First-principles data

Q: What does DD-PBE0 on HSE06 geometries give for Fe(La) in hexagonal lanthanum sesquioxide in P-3m1 (charge +1, spin 3, about Cs symmetry, nucleus: O with 1 Fe at 1.90 Å and 3 La at 2.49 to 2.67 Å, 1.9 Å from the atom with the most spin, mean of 2 alike)?
A: The isotropic part of the ¹⁷O hyperfine tensor is -8.72 MHz, the axial component of the ¹⁷O hyperfine tensor, (A∥ − A_iso)/2 is 1.11 MHz and the spin density integrated over the atom's Voronoi cell is 0.234 electrons.

Task: estimate the CCSD(T)//ωB97X-D3(BJ) result for the NbF3Cl + Cl channel of gas-phase NbF3Cl2 dissociation (remark: not checked against measurements).
Answer: BDE(0 K) 3.46 eV